Relaxed structures from a DFT study of interstitial H near the interface of pseudomorphic Al0.5Ga0.5N on GaN(0001)

They can include metastable forms and reference structures, such as a clean host or a free molecule. Learned potentials proposed many of the starting structures, and made any amorphous part.

A periodic cell (Al40Ga120HN160, charge +1), relaxed in r2SCAN:
321
Lattice="12.7344 0 0 0 11.0283 0 0 0 25.6158" pbc="T T T"
N 0.002 1.838 0.724
N 3.182 1.836 0.678
N 6.37 1.839 0.72
N 9.548 1.837 0.675
N 1.59 4.594 0.676
N 4.778 4.595 0.721
N 7.958 4.594 0.675
N 11.144 4.595 0.721
N 3.186 7.35 0.72
N 12.733 7.348 0.675
N 6.366 7.351 0.675
N 9.553 7.353 0.721
N 1.594 10.108 0.724
N 4.776 10.107 0.674
N 7.961 10.11 0.72
N 11.139 10.107 0.674
Ga 1.597 0.921 1.335
Ga 4.774 0.914 1.321
Ga 7.965 0.921 1.337
Ga 11.134 0.914 1.321
Ga 0.005 3.681 1.335
Ga 3.179 3.675 1.323
Ga 6.374 3.679 1.337
Ga 9.545 3.673 1.325
Ga 1.587 6.429 1.325
Ga 4.783 6.435 1.337
Ga 7.954 6.429 1.325
Ga 11.146 6.435 1.337
Ga 3.193 9.189 1.331
Ga 6.364 9.186 1.324
Ga 9.555 9.192 1.337
Ga 12.725 9.183 1.318
N 1.594 0.915 3.304
N 4.778 0.914 3.285
N 7.961 0.918 3.296
N 11.136 0.914 3.285
N 0.001 3.678 3.296
N 3.183 3.676 3.289
N 6.37 3.675 3.297
N 9.548 3.673 3.289
N 1.59 6.428 3.291
N 4.779 6.431 3.296
N 7.957 6.43 3.289
N 11.143 6.431 3.296
N 3.192 9.183 3.29
N 6.367 9.187 3.288
N 9.551 9.189 3.296
N 12.726 9.181 3.283
Ga 3.196 1.841 3.902
Ga 6.37 1.837 3.917
Ga 9.549 1.838 3.921
Ga 12.723 1.84 3.898
Ga 1.593 4.593 3.923
Ga 4.779 4.594 3.917
Ga 7.96 4.595 3.923
Ga 11.138 4.594 3.917
Ga 3.186 7.344 3.916
Ga 9.548 7.35 3.918
Ga 12.733 7.345 3.919
Ga 6.37 7.351 3.921
Ga 1.591 10.087 3.883
Ga 4.781 10.107 3.917
Ga 7.958 10.107 3.918
Ga 11.14 10.107 3.917
N 3.187 1.831 5.875
N 6.367 1.838 5.881
N 9.551 1.838 5.883
N 12.731 1.83 5.873
N 1.592 4.587 5.89
N 4.776 4.591 5.883
N 7.959 4.595 5.884
N 11.141 4.591 5.883
N -0.001 7.345 5.883
N 3.185 7.344 5.881
N 6.368 7.351 5.883
N 9.55 7.35 5.881
N 1.592 10.067 5.858
N 4.778 10.108 5.881
N 7.959 10.108 5.88
N 11.141 10.108 5.881
Ga 1.591 0.868 6.349
Ga 4.784 0.915 6.508
Ga 7.959 0.917 6.51
Ga 11.135 0.915 6.508
Ga 3.191 3.676 6.508
Ga 6.37 3.675 6.514
Ga 9.547 3.676 6.515
Ga 12.727 3.676 6.507
Ga 1.592 6.429 6.512
Ga 4.779 6.431 6.51
Ga 7.959 6.432 6.513
Ga 11.138 6.431 6.51
Ga 3.196 9.178 6.498
Ga 6.372 9.187 6.511
Ga 9.546 9.187 6.511
Ga 12.722 9.178 6.498
H 1.592 2.021 8.073
N 1.591 1.056 8.435
N 4.803 0.913 8.471
N 7.959 0.917 8.471
N 11.116 0.913 8.471
N -0.001 3.667 8.482
N 3.184 3.667 8.479
N 6.366 3.681 8.477
N 9.552 3.681 8.474
N 1.592 6.438 8.473
N 4.772 6.445 8.472
N 7.959 6.436 8.471
N 11.145 6.445 8.472
N 0.003 9.218 8.463
N 3.18 9.218 8.465
N 6.369 9.19 8.47
N 9.549 9.19 8.473
Ga 6.389 1.846 9.115
Ga 9.528 1.847 9.113
Ga 1.593 4.605 9.123
Ga 4.781 4.611 9.112
Ga 7.96 4.604 9.11
Ga 11.134 4.611 9.112
Ga 0 7.356 9.108
Ga 3.184 7.355 9.11
Ga 6.372 7.356 9.109
Ga 9.545 7.355 9.112
Ga 1.591 10.052 9.122
Ga 4.794 10.109 9.115
Ga 7.958 10.109 9.112
Ga 11.126 10.109 9.115
Ga 3.319 1.866 9.189
Ga 12.6 1.865 9.191
N 1.589 10.14 11.045
N 3.198 1.849 11.097
N 6.366 1.845 11.071
N 9.551 1.848 11.065
N 12.719 1.846 11.102
N 1.594 4.605 11.07
N 4.772 4.604 11.068
N 7.961 4.603 11.063
N 11.141 4.604 11.068
N 0.004 7.37 11.059
N 3.179 7.367 11.064
N 6.37 7.36 11.062
N 9.548 7.358 11.067
N 4.78 10.12 11.064
N 7.956 10.116 11.069
N 11.142 10.12 11.064
Ga 1.593 0.939 11.714
Ga 4.793 0.918 11.737
Ga 7.96 0.926 11.707
Ga 11.121 0.918 11.737
Ga 3.185 3.698 11.73
Ga 6.37 3.687 11.704
Ga 9.547 3.685 11.715
Ga 12.732 3.7 11.719
Ga 1.59 6.446 11.714
Ga 4.778 6.446 11.702
Ga 7.957 6.438 11.713
Ga 11.142 6.446 11.702
Ga 3.191 9.204 11.702
Ga 6.369 9.193 11.715
Ga 9.548 9.195 11.704
Ga 12.726 9.202 11.713
N 4.806 6.461 13.65
N 11.175 6.461 13.65
N 3.212 9.22 13.646
N 1.623 0.947 13.653
N 4.747 0.908 13.687
N 7.991 0.945 13.654
N 11.109 0.907 13.687
N 0.032 3.704 13.66
N 3.153 3.668 13.683
N 6.398 3.702 13.652
N 9.52 3.666 13.676
N 1.561 6.425 13.674
N 7.928 6.423 13.675
N 6.336 9.18 13.675
N 9.583 9.216 13.652
N 12.706 9.184 13.67
Ga 0 1.848 14.282
Al 3.186 1.847 14.269
Ga 6.372 1.849 14.282
Al 9.548 1.847 14.269
Al 1.592 4.606 14.269
Ga 4.779 4.606 14.28
Al 7.959 4.603 14.263
Ga 11.141 4.606 14.28
Al 0.001 7.361 14.262
Ga 3.185 7.362 14.275
Al 6.368 7.359 14.263
Ga 9.551 7.36 14.276
Ga 1.593 10.119 14.281
Al 4.777 10.114 14.267
Ga 7.96 10.117 14.278
Al 11.141 10.114 14.267
N 3.15 1.825 16.157
N 9.517 1.826 16.158
N 0.03 1.862 16.232
N 6.397 1.862 16.233
N 1.559 4.584 16.158
N 4.805 4.619 16.231
N 7.926 4.582 16.154
N 11.172 4.62 16.231
N 6.334 7.339 16.154
N 12.702 7.341 16.153
N 3.213 7.377 16.228
N 9.581 7.375 16.229
N 1.622 10.133 16.231
N 4.742 10.095 16.156
N 7.989 10.132 16.231
N 11.11 10.095 16.156
Al 1.596 0.928 16.803
Ga 4.768 0.92 16.806
Al 7.963 0.927 16.802
Ga 11.134 0.92 16.806
Al 0.004 3.686 16.801
Ga 3.176 3.679 16.806
Al 6.372 3.686 16.801
Ga 9.542 3.678 16.806
Ga 1.584 6.436 16.805
Al 4.78 6.443 16.8
Ga 7.951 6.434 16.804
Al 11.147 6.443 16.8
Al 3.188 9.199 16.802
Ga 6.359 9.191 16.805
Al 9.555 9.198 16.8
Ga 12.726 9.191 16.807
N 1.627 0.944 18.692
N 7.994 0.944 18.692
N 0.035 3.701 18.691
N 6.402 3.701 18.692
N 4.81 6.458 18.69
N 11.178 6.458 18.69
N 3.218 9.215 18.692
N 9.586 9.215 18.691
N 4.743 0.905 18.761
N 11.111 0.905 18.761
N 3.152 3.662 18.761
N 9.519 3.662 18.761
N 1.56 6.42 18.76
N 7.927 6.419 18.759
N 6.335 9.176 18.76
N 12.703 9.176 18.761
Ga 0.007 1.847 19.334
Al 3.179 1.84 19.332
Ga 6.375 1.847 19.333
Al 9.546 1.84 19.332
Al 1.587 4.597 19.332
Ga 4.783 4.604 19.333
Al 7.954 4.597 19.332
Ga 11.15 4.604 19.333
Ga 3.191 7.361 19.333
Al 6.363 7.354 19.331
Ga 9.558 7.361 19.332
Al 12.73 7.354 19.332
Ga 1.599 10.118 19.334
Al 4.771 10.111 19.332
Ga 7.967 10.118 19.333
Al 11.138 10.111 19.332
N 3.148 1.82 21.223
N 9.516 1.82 21.222
N 1.557 4.577 21.222
N 7.924 4.577 21.222
N 6.332 7.334 21.222
N 12.699 7.334 21.223
N 4.74 10.091 21.223
N 11.107 10.091 21.223
N 0.032 1.859 21.293
N 6.399 1.859 21.292
N 4.807 4.616 21.292
N 11.174 4.616 21.292
N 3.215 7.373 21.293
N 9.582 7.373 21.292
N 1.623 10.13 21.294
N 7.99 10.13 21.292
Al 1.597 0.924 21.862
Ga 4.767 0.917 21.86
Al 7.964 0.924 21.861
Ga 11.134 0.917 21.86
Al 0.004 3.681 21.862
Ga 3.175 3.674 21.86
Al 6.372 3.681 21.861
Ga 9.542 3.674 21.86
Ga 1.583 6.431 21.86
Al 4.78 6.438 21.861
Ga 7.95 6.431 21.86
Al 11.147 6.438 21.861
Al 3.188 9.195 21.862
Ga 6.359 9.187 21.859
Al 9.555 9.195 21.861
Ga 12.726 9.188 21.86
N 1.628 0.941 23.758
N 4.742 0.9 23.82
N 7.995 0.941 23.756
N 11.109 0.9 23.82
N 0.036 3.698 23.757
N 3.15 3.657 23.82
N 6.404 3.698 23.756
N 9.517 3.658 23.819
N 1.558 6.414 23.819
N 7.925 6.414 23.819
N 4.812 6.455 23.756
N 11.178 6.455 23.756
N 3.22 9.212 23.757
N 6.334 9.171 23.819
N 9.587 9.212 23.756
N 12.7 9.171 23.82
Ga 0.005 1.842 24.383
Al 3.182 1.837 24.391
Ga 6.373 1.842 24.381
Al 9.548 1.838 24.39
Al 1.589 4.594 24.39
Ga 4.782 4.599 24.382
Al 7.957 4.595 24.391
Ga 11.147 4.599 24.382
Ga 3.189 7.354 24.381
Al 6.365 7.351 24.39
Ga 9.556 7.356 24.382
Al 12.732 7.35 24.39
Ga 1.597 10.113 24.382
Al 4.774 10.108 24.389
Ga 7.964 10.113 24.382
Al 11.139 10.108 24.389

A periodic cell (Al40Ga120HN160, charge +1), relaxed in r2SCAN:
321
Lattice="12.7344 0 0 0 11.0283 0 0 0 25.6158" pbc="T T T"
N 3.188 1.841 0.696
N 6.374 1.843 0.718
N 9.55 1.84 0.675
N 1.589 4.597 0.677
N 4.783 4.6 0.718
N 7.958 4.596 0.676
N 11.142 4.596 0.721
N 12.732 7.349 0.676
N 3.185 7.351 0.721
N 6.367 7.353 0.675
N 9.551 7.354 0.721
N 4.776 10.107 0.676
N 7.961 10.112 0.721
N 11.137 10.107 0.677
N 0.006 1.838 0.751
N 1.593 10.113 0.75
Ga 1.606 0.926 1.262
Ga 4.792 0.91 1.316
Ga 7.966 0.921 1.338
Ga 11.123 0.909 1.325
Ga 0.002 3.695 1.339
Ga 3.184 3.696 1.316
Ga 6.377 3.682 1.341
Ga 9.543 3.675 1.33
Ga 1.586 6.434 1.331
Ga 4.786 6.44 1.338
Ga 7.954 6.431 1.33
Ga 11.142 6.436 1.339
Ga 3.202 9.184 1.337
Ga 6.367 9.185 1.33
Ga 9.55 9.19 1.343
Ga 12.713 9.178 1.323
N 4.803 0.909 3.279
N 7.961 0.914 3.294
N 11.111 0.908 3.285
N 3.19 3.711 3.279
N 6.37 3.677 3.298
N 9.544 3.673 3.292
N 12.726 3.697 3.295
N 1.587 6.432 3.293
N 4.785 6.442 3.294
N 7.954 6.433 3.291
N 11.132 6.433 3.296
N 3.197 9.175 3.294
N 6.363 9.192 3.291
N 9.546 9.19 3.299
N 12.705 9.165 3.284
N 1.573 0.911 3.386
Ga 6.394 1.841 3.933
Ga 9.528 1.841 3.938
Ga 3.341 1.932 3.917
Ga 12.611 1.897 3.926
Ga 1.587 4.602 3.942
Ga 4.797 4.62 3.933
Ga 7.959 4.601 3.935
Ga 11.121 4.608 3.934
Ga 3.191 7.331 3.934
Ga 12.719 7.328 3.938
Ga 6.373 7.358 3.936
Ga 9.542 7.354 3.933
Ga 1.577 9.966 3.923
Ga 4.782 10.102 3.941
Ga 7.955 10.106 3.933
Ga 11.128 10.102 3.942
H 1.697 0.958 4.403
N 3.177 1.836 5.865
N 6.363 1.838 5.886
N 9.547 1.838 5.89
N 12.731 1.836 5.877
N 1.589 4.594 5.89
N 4.772 4.595 5.886
N 7.956 4.595 5.889
N 11.139 4.594 5.888
N 3.18 7.351 5.887
N 6.365 7.353 5.89
N 9.547 7.352 5.888
N 12.731 7.35 5.889
N 1.587 10.109 5.875
N 4.771 10.109 5.889
N 7.955 10.109 5.888
N 11.139 10.109 5.891
Ga 4.777 0.915 6.531
Ga 7.955 0.916 6.532
Ga 11.133 0.916 6.534
Ga 3.181 3.682 6.531
Ga 6.366 3.677 6.53
Ga 9.546 3.677 6.531
Ga 12.729 3.68 6.533
Ga 1.589 6.434 6.531
Ga 4.775 6.434 6.532
Ga 7.956 6.433 6.53
Ga 11.136 6.433 6.532
Ga 3.184 9.186 6.532
Ga 6.367 9.189 6.531
Ga 9.544 9.188 6.531
Ga 12.725 9.186 6.533
Ga 1.583 0.916 6.573
N 1.589 0.918 8.496
N 4.77 0.919 8.478
N 7.955 0.918 8.484
N 11.14 0.919 8.482
N 3.18 3.673 8.478
N 6.363 3.675 8.482
N 9.548 3.676 8.481
N 12.731 3.674 8.483
N 1.589 6.432 8.481
N 4.772 6.432 8.483
N 7.956 6.433 8.481
N 11.139 6.432 8.484
N 3.179 9.19 8.482
N 6.363 9.19 8.481
N 9.547 9.19 8.484
N 12.732 9.19 8.481
Ga 3.188 1.841 9.129
Ga 6.364 1.838 9.123
Ga 9.547 1.839 9.122
Ga 12.724 1.84 9.132
Ga 1.59 4.595 9.122
Ga 4.773 4.594 9.123
Ga 7.957 4.596 9.121
Ga 11.137 4.595 9.124
Ga 3.18 7.35 9.124
Ga 6.366 7.352 9.121
Ga 9.546 7.351 9.124
Ga 12.732 7.351 9.122
Ga 1.587 10.101 9.132
Ga 4.774 10.109 9.121
Ga 7.954 10.108 9.124
Ga 11.139 10.108 9.123
N 3.183 1.839 11.075
N 6.361 1.836 11.077
N 9.55 1.839 11.072
N 12.729 1.836 11.081
N 1.592 4.596 11.072
N 4.77 4.593 11.077
N 7.958 4.596 11.072
N 11.138 4.593 11.078
N 0 7.353 11.072
N 3.178 7.351 11.077
N 6.366 7.353 11.072
N 9.546 7.35 11.078
N 1.587 10.107 11.081
N 4.774 10.111 11.072
N 7.954 10.107 11.078
N 11.143 10.11 11.073
Ga 1.59 0.919 11.713
Ga 4.772 0.917 11.722
Ga 7.957 0.919 11.709
Ga 11.137 0.917 11.722
Ga 3.179 3.676 11.722
Ga 6.366 3.676 11.709
Ga 9.546 3.675 11.72
Ga 12.733 3.678 11.712
Ga 1.587 6.432 11.72
Ga 4.774 6.434 11.709
Ga 7.954 6.431 11.72
Ga 11.141 6.434 11.71
Ga 3.183 9.19 11.712
Ga 6.363 9.188 11.72
Ga 9.549 9.19 11.71
Ga 12.729 9.188 11.722
N 1.622 0.937 13.662
N 4.742 0.901 13.684
N 7.989 0.938 13.66
N 11.11 0.901 13.685
N 0.03 3.695 13.661
N 3.151 3.658 13.684
N 6.397 3.694 13.66
N 9.518 3.658 13.684
N 1.559 6.415 13.684
N 7.926 6.415 13.683
N 4.805 6.451 13.66
N 11.173 6.452 13.66
N 3.213 9.209 13.661
N 6.334 9.172 13.683
N 9.581 9.209 13.66
N 12.701 9.172 13.685
Ga -0.001 1.839 14.281
Al 3.182 1.838 14.269
Ga 6.367 1.839 14.28
Al 9.549 1.838 14.267
Al 1.59 4.595 14.268
Ga 4.775 4.596 14.28
Al 7.957 4.595 14.267
Ga 11.142 4.596 14.28
Ga 3.183 7.353 14.28
Al 6.366 7.352 14.267
Ga 9.55 7.353 14.279
Al 12.733 7.352 14.268
Ga 1.591 10.11 14.281
Al 4.774 10.109 14.268
Ga 7.959 10.11 14.279
Al 11.141 10.109 14.268
N 3.149 1.819 16.163
N 9.517 1.819 16.162
N 0.029 1.855 16.238
N 6.395 1.855 16.237
N 1.558 4.576 16.163
N 4.803 4.612 16.237
N 7.925 4.576 16.161
N 11.171 4.612 16.238
N 6.333 7.333 16.161
N 12.701 7.333 16.163
N 3.212 7.37 16.238
N 9.58 7.37 16.237
N 1.62 10.127 16.238
N 4.741 10.091 16.163
N 7.987 10.127 16.237
N 11.109 10.091 16.163
Al 1.595 0.922 16.803
Ga 4.766 0.915 16.807
Al 7.962 0.922 16.801
Ga 11.134 0.915 16.807
Al 0.003 3.679 16.803
Ga 3.175 3.672 16.807
Al 6.37 3.679 16.801
Ga 9.542 3.672 16.805
Ga 1.583 6.429 16.807
Al 4.779 6.436 16.801
Ga 7.95 6.429 16.804
Al 11.146 6.436 16.802
Al 3.187 9.193 16.803
Ga 6.358 9.186 16.805
Al 9.554 9.193 16.801
Ga 12.726 9.186 16.807
N 1.626 0.94 18.699
N 7.994 0.94 18.696
N 0.035 3.696 18.698
N 6.401 3.697 18.696
N 4.809 6.454 18.696
N 11.177 6.454 18.697
N 3.217 9.212 18.698
N 9.586 9.211 18.696
N 4.742 0.901 18.768
N 11.111 0.901 18.768
N 3.151 3.658 18.768
N 9.519 3.658 18.766
N 1.559 6.415 18.768
N 7.926 6.415 18.764
N 6.334 9.173 18.766
N 12.702 9.173 18.768
Ga 0.007 1.843 19.335
Al 3.179 1.836 19.335
Ga 6.374 1.843 19.332
Al 9.546 1.836 19.332
Al 1.587 4.593 19.334
Ga 4.782 4.6 19.332
Al 7.954 4.594 19.33
Ga 11.15 4.6 19.332
Ga 3.191 7.357 19.332
Al 6.363 7.35 19.331
Ga 9.558 7.357 19.331
Al 12.729 7.35 19.333
Ga 1.599 10.115 19.335
Al 4.771 10.107 19.333
Ga 7.966 10.114 19.331
Al 11.138 10.107 19.333
N 3.147 1.818 21.232
N 9.517 1.818 21.227
N 1.556 4.575 21.23
N 7.924 4.576 21.224
N 6.332 7.332 21.225
N 12.699 7.333 21.228
N 4.739 10.09 21.229
N 11.108 10.09 21.229
N 0.033 1.856 21.303
N 6.399 1.857 21.297
N 4.806 4.614 21.297
N 11.175 4.614 21.297
N 3.215 7.372 21.298
N 9.582 7.371 21.295
N 1.623 10.13 21.303
N 7.991 10.128 21.295
Al 1.596 0.923 21.868
Ga 4.769 0.915 21.86
Al 7.964 0.922 21.859
Ga 11.134 0.915 21.86
Al 0.004 3.679 21.863
Ga 3.176 3.673 21.86
Al 6.373 3.68 21.859
Ga 9.541 3.672 21.858
Ga 1.583 6.429 21.858
Al 4.781 6.437 21.859
Ga 7.951 6.429 21.857
Al 11.146 6.437 21.86
Al 3.188 9.193 21.863
Ga 6.36 9.185 21.857
Al 9.554 9.193 21.86
Ga 12.726 9.186 21.861
N 1.629 0.941 23.777
N 4.743 0.901 23.827
N 7.997 0.94 23.757
N 11.111 0.901 23.828
N 0.035 3.696 23.765
N 3.151 3.658 23.827
N 6.405 3.699 23.756
N 9.516 3.658 23.82
N 1.558 6.414 23.821
N 7.925 6.415 23.82
N 4.812 6.457 23.757
N 11.178 6.455 23.758
N 3.218 9.212 23.765
N 6.334 9.172 23.82
N 9.587 9.212 23.758
N 12.702 9.171 23.829
Ga 0 1.844 24.383
Al 3.189 1.841 24.388
Ga 6.378 1.845 24.378
Al 9.546 1.84 24.389
Al 1.589 4.596 24.389
Ga 4.787 4.602 24.378
Al 7.958 4.596 24.39
Ga 11.143 4.601 24.381
Al 12.731 7.348 24.39
Ga 3.189 7.352 24.38
Al 6.367 7.353 24.39
Ga 9.554 7.356 24.381
Ga 1.597 10.107 24.382
Al 4.777 10.107 24.389
Ga 7.964 10.113 24.381
Al 11.137 10.107 24.391

A periodic cell (Al40Ga120HN160, charge +1), relaxed in r2SCAN:
321
Lattice="12.7344 0 0 0 11.0283 0 0 0 25.6158" pbc="T T T"
N 0.003 1.836 0.725
N 3.188 1.832 0.685
N 6.38 1.839 0.718
N 9.555 1.834 0.679
N 1.591 4.592 0.679
N 4.785 4.596 0.721
N 7.963 4.591 0.679
N 11.15 4.592 0.727
N 0 7.347 0.68
N 3.188 7.348 0.725
N 6.37 7.347 0.678
N 9.556 7.35 0.725
N 1.595 10.101 0.722
N 4.778 10.096 0.673
N 7.965 10.107 0.724
N 11.143 10.105 0.68
Ga 1.591 0.911 1.322
Ga 4.791 0.903 1.294
Ga 7.973 0.918 1.338
Ga 11.139 0.911 1.328
Ga 0.008 3.676 1.343
Ga 3.184 3.681 1.309
Ga 6.38 3.679 1.336
Ga 9.55 3.67 1.329
Ga 1.588 6.428 1.328
Ga 4.785 6.436 1.339
Ga 7.959 6.427 1.329
Ga 11.149 6.432 1.343
Ga 3.19 9.187 1.336
Ga 6.369 9.181 1.325
Ga 9.559 9.189 1.342
Ga 12.729 9.181 1.328
N 1.6 0.91 3.293
N 4.81 0.895 3.27
N 7.969 0.918 3.299
N 11.146 0.913 3.295
N 0.011 3.67 3.308
N 3.192 3.672 3.285
N 6.374 3.677 3.299
N 9.555 3.672 3.294
N 1.594 6.427 3.295
N 4.78 6.432 3.3
N 7.96 6.429 3.293
N 11.146 6.428 3.302
N -0.001 9.184 3.294
N 3.186 9.186 3.299
N 6.37 9.184 3.291
N 9.554 9.188 3.301
Ga 3.23 1.811 3.771
Ga 6.385 1.841 3.911
Ga 9.557 1.838 3.927
Ga 12.732 1.829 3.92
Ga 1.598 4.597 3.924
Ga 4.785 4.597 3.92
Ga 7.968 4.596 3.928
Ga 11.146 4.591 3.928
Ga 0 7.346 3.927
Ga 3.186 7.346 3.925
Ga 6.374 7.349 3.926
Ga 9.553 7.348 3.926
Ga 1.59 10.097 3.921
Ga 4.781 10.091 3.915
Ga 7.962 10.106 3.923
Ga 11.143 10.103 3.93
H 2.224 2.387 5.5
N 3.065 1.903 5.847
N 0.008 1.826 5.894
N 6.34 1.85 5.877
N 9.541 1.841 5.887
N 1.606 4.584 5.896
N 4.799 4.617 5.886
N 7.963 4.599 5.888
N 11.148 4.587 5.889
N 3.183 7.347 5.887
N 12.728 7.339 5.887
N 6.37 7.367 5.886
N 9.549 7.352 5.887
N 1.579 10.075 5.886
N 4.75 10.125 5.88
N 7.95 10.116 5.884
N 11.137 10.108 5.89
Ga 4.824 0.89 6.536
Ga 7.956 0.921 6.523
Ga 11.124 0.916 6.525
Ga 6.38 3.69 6.531
Ga 9.552 3.678 6.526
Ga 12.73 3.674 6.54
Ga 1.584 6.438 6.527
Ga 7.96 6.439 6.525
Ga 11.134 6.425 6.526
Ga 4.787 6.458 6.529
Ga 3.174 9.174 6.532
Ga 6.367 9.196 6.523
Ga 9.542 9.189 6.524
Ga 12.71 9.164 6.529
Ga 1.499 0.809 6.605
Ga 3.234 3.804 6.604
N 1.577 0.907 8.515
N 4.748 0.933 8.457
N 7.943 0.924 8.476
N 11.133 0.92 8.479
N 3.186 3.689 8.513
N 6.362 3.681 8.483
N 9.546 3.677 8.479
N 12.732 3.674 8.491
N 1.586 6.433 8.48
N 4.772 6.437 8.484
N 7.952 6.438 8.479
N 11.135 6.431 8.482
N 3.173 9.189 8.484
N 6.354 9.2 8.475
N 9.54 9.193 8.48
N 12.725 9.188 8.482
Ga 3.168 1.845 9.132
Ga 6.359 1.847 9.122
Ga 9.541 1.841 9.119
Ga 12.711 1.841 9.14
Ga 1.577 4.605 9.138
Ga 4.787 4.609 9.147
Ga 7.96 4.601 9.121
Ga 11.133 4.596 9.126
Ga 3.177 7.349 9.127
Ga 12.725 7.35 9.123
Ga 6.365 7.36 9.121
Ga 9.544 7.354 9.121
Ga 1.579 10.087 9.148
Ga 4.763 10.109 9.12
Ga 7.95 10.112 9.12
Ga 11.133 10.109 9.121
N 3.177 1.841 11.073
N 6.354 1.837 11.071
N 9.544 1.84 11.069
N 12.723 1.837 11.086
N 1.587 4.598 11.081
N 4.771 4.597 11.089
N 7.955 4.598 11.071
N 11.134 4.594 11.078
N 3.176 7.351 11.079
N 6.364 7.358 11.07
N 9.543 7.352 11.075
N 12.731 7.353 11.073
N 1.582 10.104 11.09
N 4.769 10.116 11.066
N 7.949 10.11 11.073
N 11.138 10.111 11.071
Ga 1.584 0.919 11.717
Ga 4.766 0.92 11.725
Ga 7.953 0.92 11.708
Ga 11.13 0.917 11.724
Ga 3.176 3.678 11.727
Ga 6.367 3.677 11.715
Ga 9.543 3.675 11.721
Ga 12.727 3.679 11.718
Ga 1.584 6.435 11.727
Ga 4.773 6.44 11.717
Ga 7.952 6.434 11.72
Ga 11.137 6.434 11.711
Ga 3.181 9.19 11.716
Ga 6.359 9.193 11.72
Ga 9.544 9.191 11.709
Ga 12.721 9.187 11.727
N 1.619 0.938 13.662
N 4.739 0.902 13.683
N 7.985 0.938 13.657
N 11.106 0.901 13.684
N 0.027 3.695 13.664
N 3.148 3.658 13.686
N 6.395 3.694 13.661
N 9.515 3.658 13.682
N 1.557 6.416 13.686
N 7.923 6.416 13.682
N 4.803 6.453 13.663
N 11.17 6.452 13.66
N 3.212 9.209 13.662
N 6.331 9.174 13.681
N 9.577 9.209 13.658
N 12.698 9.172 13.686
Al 3.179 1.838 14.272
Ga 6.365 1.839 14.283
Al 9.546 1.838 14.269
Ga 12.73 1.839 14.284
Al 1.588 4.596 14.272
Ga 4.774 4.596 14.283
Al 7.956 4.596 14.269
Ga 11.139 4.596 14.283
Ga 3.181 7.353 14.285
Al 6.364 7.354 14.269
Ga 9.548 7.354 14.281
Al 12.729 7.352 14.271
Ga 1.589 10.11 14.283
Al 4.772 10.11 14.271
Ga 7.956 10.111 14.28
Al 11.137 10.109 14.27
N 3.148 1.818 16.163
N 9.514 1.818 16.161
N 0.027 1.854 16.238
N 6.394 1.855 16.237
N 1.556 4.575 16.163
N 4.803 4.612 16.237
N 7.923 4.576 16.161
N 11.169 4.612 16.237
N 6.332 7.333 16.161
N 12.699 7.332 16.163
N 3.211 7.369 16.239
N 9.578 7.369 16.236
N 1.619 10.126 16.238
N 4.74 10.09 16.162
N 7.986 10.126 16.235
N 11.106 10.089 16.162
Al 1.593 0.921 16.805
Ga 4.765 0.914 16.81
Al 7.961 0.921 16.804
Ga 11.131 0.914 16.808
Al 0.002 3.678 16.805
Ga 3.173 3.671 16.81
Al 6.37 3.678 16.804
Ga 9.54 3.671 16.808
Ga 1.581 6.428 16.81
Al 4.778 6.436 16.804
Ga 7.949 6.428 16.808
Al 11.144 6.435 16.804
Al 3.186 9.193 16.805
Ga 6.357 9.185 16.809
Al 9.552 9.192 16.803
Ga 12.723 9.185 16.809
N 1.626 0.938 18.697
N 7.993 0.938 18.696
N 0.034 3.695 18.697
N 6.401 3.695 18.697
N 4.81 6.452 18.696
N 11.176 6.452 18.696
N 3.217 9.21 18.697
N 9.585 9.209 18.696
N 4.742 0.899 18.767
N 11.11 0.899 18.766
N 3.151 3.656 18.767
N 9.518 3.656 18.766
N 1.559 6.413 18.767
N 7.926 6.413 18.765
N 6.334 9.17 18.766
N 12.701 9.17 18.766
Ga 0.006 1.841 19.336
Al 3.178 1.834 19.335
Ga 6.374 1.841 19.335
Al 9.546 1.834 19.334
Al 1.587 4.591 19.335
Ga 4.782 4.598 19.335
Al 7.954 4.591 19.334
Ga 11.149 4.598 19.335
Al 6.362 7.348 19.334
Al 12.729 7.348 19.334
Ga 3.19 7.355 19.335
Ga 9.557 7.355 19.335
Ga 1.598 10.112 19.336
Al 4.77 10.105 19.335
Ga 7.966 10.112 19.335
Al 11.137 10.105 19.334
N 3.149 1.815 21.229
N 9.517 1.816 21.226
N 1.557 4.572 21.228
N 7.925 4.573 21.226
N 6.333 7.329 21.226
N 12.699 7.329 21.227
N 4.741 10.086 21.228
N 11.108 10.086 21.227
N 0.032 1.854 21.298
N 6.4 1.854 21.298
N 4.807 4.611 21.297
N 11.175 4.611 21.297
N 3.215 7.368 21.297
N 9.583 7.368 21.297
N 1.623 10.125 21.298
N 7.992 10.125 21.296
Al 1.597 0.919 21.864
Ga 4.768 0.912 21.862
Al 7.966 0.919 21.862
Ga 11.134 0.911 21.861
Al 0.005 3.676 21.863
Ga 3.176 3.669 21.862
Al 6.374 3.677 21.862
Ga 9.543 3.669 21.862
Ga 1.583 6.426 21.861
Al 4.781 6.434 21.862
Ga 7.952 6.426 21.861
Al 11.148 6.433 21.864
Al 3.188 9.19 21.862
Ga 6.361 9.182 21.86
Al 9.556 9.19 21.863
Ga 12.725 9.182 21.861
N 1.63 0.937 23.763
N 4.745 0.896 23.826
N 8 0.937 23.759
N 11.111 0.896 23.823
N 0.038 3.694 23.76
N 3.152 3.654 23.826
N 6.407 3.696 23.758
N 9.52 3.653 23.823
N 1.559 6.411 23.823
N 7.928 6.41 23.823
N 4.814 6.452 23.759
N 11.181 6.451 23.761
N 3.221 9.207 23.759
N 6.337 9.167 23.821
N 9.589 9.208 23.76
N 12.701 9.167 23.823
Ga 0.005 1.839 24.382
Al 3.184 1.833 24.392
Ga 6.379 1.84 24.377
Al 9.552 1.834 24.392
Al 1.59 4.591 24.391
Ga 4.785 4.597 24.38
Al 7.961 4.592 24.392
Ga 11.15 4.595 24.385
Al -0.001 7.347 24.393
Al 6.369 7.347 24.392
Ga 3.19 7.351 24.383
Ga 9.558 7.352 24.385
Ga 1.598 10.106 24.38
Al 4.776 10.1 24.386
Ga 7.967 10.109 24.383
Al 11.142 10.104 24.393
